{"compound": "β-Ga2O3", "space_group": "C2/m", "system": "Fe on Ga's site next to Zn on Ga's site, charge +1, spin 3/2, on the Ga site with 4 O at a mean 1.84 Å and the Ga site with 6 O at a mean 2.00 Å, about C1 symmetry, nucleus: Zn with 4 O at 1.88 to 2.07 Å, part of the defect, 3.43 Å from the atom with the most spin", "method": "PBEsol on HSE06 geometries", "remark": "the ground state is unsure", "quadrupole coupling eQVzz/h of ⁶⁷Zn [MHz]": 31.9, "net spin on the atom (in its Voronoi cell) [electrons]": 0.024}
{"compound": "ZnO", "system": "Na(Zn)–S(O) center, charge 0, spin 1/2, about C3v symmetry, nucleus: Zn with 4 O at 1.94 to 2.01 Å, 5.04 Å from the atom with the most spin, mean of 3 alike", "method": "DD-PBE0 on HSE06 geometries", "remark": "this charge is never the stable one", "quadrupole coupling eQVzz/h of ⁶⁷Zn [MHz]": 5.36, "net spin on the atom (in its Voronoi cell) [electrons]": 0.002}
{"compound": "monoclinic ZnGaInO4", "space_group": "P2/m", "system": "Li(Zn)–W(In) center, Ga and Zn ordered in rows, charge +1, spin 1/2, on the In site with 6 O at a mean 2.19 Å, about C1 symmetry, nucleus: Zn with 4 O at 1.94 to 2.06 Å, 3.51 Å from the atom with the most spin", "method": "r2SCAN on HSE06 geometries", "remark": "sensitive to the k-mesh", "quadrupole coupling eQVzz/h of ⁶⁷Zn [MHz]": 10.7, "net spin on the atom (in its Voronoi cell) [electrons]": 0.002}
{"compound": "α-Al2O3", "system": "N(O)–Zn(Al) center, charge -1, spin 1/2, about C1 symmetry, nucleus: Zn with 5 O at 1.94 to 2.19 Å and 1 N at 2.20 Å, part of the defect, 2.2 Å from the atom with the most spin", "method": "DD-PBE0 on HSE06 geometries", "quadrupole coupling eQVzz/h of ⁶⁷Zn [MHz]": 14.2, "net spin on the atom (in its Voronoi cell) [electrons]": 0.039}